Calculated properties

Compound, Symmetry, Theory, Mean atomic volume [Å³ per atom]
Li4NiH4, P42/n, r2SCAN meta-GGA, 8.4
Li5BN4, P4/mmm, r2SCAN meta-GGA, 10.5